- CdHg2STe2 (I-4m2): r2SCAN meta-GGA lowest q = 0 optical phonon frequency ν_opt (minus sign if imaginary) 17.90 1/cm
- NiRuTi2As2 (I-42d): MACE-MPA-0 (machine-learned potential) elastic constant C44 53.29 GPa, Hill-averaged Poisson ratio 0.360, isotropic aggregate VP 5.756 km/s, transverse wave speed cT in a polycrystalline solid 2.690 km/s, θD from elastic constants 356.4 K
- GaAl3O4 (C2), under biaxial strain of -1% in the (001) plane: HSE06 hybrid DFT maximum first-shell Al–neighbour separation r_max 1.983 Å, out-of-plane strain ε⊥ for the (001) orientation 0.088 %
- V3Si5C8 (P3m1), with the lattice vectors of Nb3Si5C8: r2SCAN meta-GGA net spin moment 0.19 Bohr magnetons per atom
- Al5Mn2Mo (I4/mmm): optB86b-vdW net spin moment 0.54 Bohr magnetons per atom
- TiW2CrN4 (P-6m2): r2SCAN meta-GGA (remark: doubtful) spin polarisation in the vicinity of the Fermi level 54.96 %, largest local magnetic moment (spin contribution) 2.064 Bohr magnetons
- In2CuNi (P-6m2): HISS (remark: doubtful) average vF 8.428 10⁵ m/s
- Cu2CoBa (R-3m): PET-OMat-S (machine-learned potential) bulk elastic modulus 50 GPa
- Ni2PdPtSiGe3 (Pm), uniaxial strain ε = -0.8% along [001]: r2SCAN meta-GGA volume per atom 14.4 Å³ per atom
- AgCs2GeBr5Cl (I4mm): HSE03 density of states within about 0.2 eV of the Fermi energy 0.137 states/eV per atom
- C28H14F2N4 (P-1): DFT-LDA (remark: doubtful: it includes the strain energy of another functional's geometry) heat of formation -0.04 eV/atom
- PdFe2Ti3 (P4/mmm), under biaxial strain of +1% in the (001) plane: r2SCAN meta-GGA out-of-plane strain ε⊥ for the (001) orientation -1.007 %
- C6H14N2 (P2_1/c), under biaxial strain of +0.75% in the (001) plane: HSE06+D3 calculated minimum direct band gap 5.857 eV, hole effective mass (harmonic mean over directions) 2.167 m0
- Ga5CoLu (P4/mmm): WC volume per atom 16.3 Å³ per atom
- ZnPbMg2Te4 (Cm): DSH calculated minimum direct band gap 2.362 eV
- Sc5GaN6 (C2/m), +3% biaxial strain in the (001) plane: SCAN (remark: doubtful) me* 0.34 m0